First-principles data

## Ag2CO3 [P21/m], +1.5% uniaxial strain along [100], other dimensions held
DFT (PBEsol) results
elastic strain energy: 0.219 meV per atom
uniaxial stress (tension positive): 0.827 GPa

## HfS3 [P21/m], +1.5% uniaxial strain along [100]
DFT-LDA results
elastic strain energy: 1.641 meV per atom
uniaxial stress (tension positive): 1.808 GPa

## Sc4BiS3 [I4/mmm], +2% uniaxial strain along [110], other dimensions held
PET-OMAD-S (machine-learned potential) results
elastic strain energy: 3.425 meV per atom
uniaxial stress (tension positive): 2.766 GPa

## C$_3$H$_3$N$_7$O$_3$ [#2], -0.8% biaxial strain parallel to (100)
PET-MAD-S 1.6+D3(BJ) (machine-learned potential) results
elastic strain energy: 0.114 meV per atom
mean in-plane stress (negative in compression): -0.218 GPa